crystal, functional, shortest distance across the interface [Å], interface dipole potential step ΔV [eV]
YB2(10-11) on top of InTaO4(010), r2SCAN+rVV10, 1.52, -0.33
Pnma CoB(210) on Cmcm La3TaO7(100), r2SCAN+rVV10, 1.95, 3.64
Ta(111) on top of hexagonal MoTe2(0001), r2SCAN+rVV10, 2.74, -0.28
Pm-3m NdHg(111) on R-3c RhF3(01-12), r2SCAN+rVV10, 2.20, -5.67
Ti2InN(10-10) on top of Cu2CdSnTe4(101), r2SCAN+rVV10, 2.53, -0.99
NbTe2(20-1) on top of CaZn2As2(0001), r2SCAN+rVV10, 2.77, 0.41
ZrMo2(100) on top of hexagonal GaN(11-20), r2SCAN+rVV10, 2.02, -0.91
Ta3B2(111) on top of HgCdO2(11-1), r2SCAN+rVV10, 1.82, 0.18
Cr2AlC(0001) on top of ZnCO3(10-14), r2SCAN+rVV10, 2.00, -0.33
P63/mmc Hf(0001) on Aea2 Si2CN4(100), r2SCAN+rVV10, 2.07, -0.02
YSb(100) on top of SnO(001), r2SCAN+rVV10, 3.25, 0.10
A15 W(100) on top of Fe2O3(10-11), r2SCAN+rVV10, 1.92, -0.04